DFT results

Mg2Pd5Au (I4/mmm) / r2SCAN / real part of the dielectric function at 633 nm: -4.8 / imaginary part of the dielectric constant at a wavelength of 633 nm: 18
La2AtBr5 (Pm) / r2SCAN shifted to the HSE06 gap + spin-orbit coupling / static index of refraction (electronic only): 2.12 / high-frequency dielectric constant: 4.49 / index of refraction n for 589 nm light: 2.20 / optical anisotropy Δn in the long-wavelength limit: 0.077 / Δn at 589 nm: 0.095 / Abbe number (νd): 17
SrCu3Hf4O12 (Im-3) / r2SCAN / stiffness coefficient c11: 383 GPa / stiffness coefficient c12: 122 GPa / stiffness coefficient c44: 88.8 GPa
Sr4Au3Al (Pmm2) / r2SCAN / bandwidth of hyperbolic dispersion: 0.00 eV / interband ε2 averaged over 800–2500 nm: 29